r²SCAN+rVV10 predicts that the band of the O-H stretch of hydrogen-bonded OH bonded to Si (2 modes per cell) at the reacting site after the step O-MoCl4* + N2H4 → O-MoCl3(NHNH2)* + HCl (earlier: MoCl5 binds at O-H and loses Cl as HCl) on α-cristobalite SiO2(101) with a single-silanol density of 4.9 nm⁻² (A_cell = 1.6 nm²) (remark: not checked against measurements; the product may have lower forms) has an infrared intensity (per cell, field normal to the surface) of 280 km/mol.
DFT (PBEsol) gives the band of the Si-H stretch of SiH bonded to two Si and Sn (one mode per cell) at the reacting site before the step H* + H* → H2(g) (at neighbouring atoms of two dimers in one row (Si-H and Sn-H)) on H-covered Si(001)-2×1 (2.4 nm² cell) (remark: not checked against measurements) an infrared intensity (per cell, field normal to the surface) of 14 km/mol.
DFT (PBEsol) predicts that the band of the symmetric N-H stretch of hydrogen-bonded NH2 bonded to Ru and Si (one mode per cell) at the reacting site after the step Ru(chd)(CO)3 → Ru(chd)(CO)2* + CO (chd = 1,3-cyclohexadiene) on β-phase Si3N4 (0001) surface with areal densities of 6.0 NH2/nm² and 6.0 NH/nm² (A_cell = 1.5 nm²) (remark: not checked against measurements; the product may have lower forms) has an infrared intensity (per cell, field normal to the surface) of 29 km/mol.
DFT (PBEsol) gives the band of the antisymmetric deformation of CH3 bonded to C (mixed with the umbrella of CH3 bonded to C; the lower in wavenumber of 2 such; one mode per cell) at the reacting site after the step ZnEt2 → ZnEt* + Et* on Ru(0001) covered by a quarter monolayer of hcp-hollow O in a (2×2) structure (A_cell = 1.0 nm²) (remark: not checked against measurements; the product may have lower forms) an infrared intensity (per cell, field normal to the surface) of 0.1 km/mol.
DFT (PBEsol) gives the band of the bend of OH bonded to two Zn (mixed with the W-F stretch of F bonded to W; the lower in wavenumber of 2 such; one mode per cell) at the reacting site before the step O-H* + O-WF5* → (O)2WF4* + HF (earlier: WF6 binds at O-H and loses F as HF) on amorphous InGaZnO4 surface with 6.9 OH groups per nm² (A_cell = 1.2 nm²) (remark: not checked against measurements; one small patch, and a learned potential made the glass) an infrared intensity (per cell, field normal to the surface) of 20 km/mol.
r²SCAN+rVV10 gives the band of the umbrella of CH3 bonded to Al (one mode per cell) at the reacting site after the step O-H* + AlMe3 → O-AlMe2* + CH4 on hydroxylated monoclinic HfO2(-111) with terminal and bridging OH densities of 2.3 and 2.3 nm⁻² respectively (A_cell = 1.3 nm²) (remark: not checked against measurements; the product may have lower forms) an infrared intensity (per cell, field normal to the surface) of 17 km/mol.